Simulation summary

| formula | space group | case | method | remark | hole mass (harmonic mean over directions) [m_e] |
|---|---|---|---|---|---|
| monoclinic Mo4SeTe7 | Pm | under biaxial strain of -1.6% in the (001) plane | rev-vdW-DF2 | doubtful | 0.811 |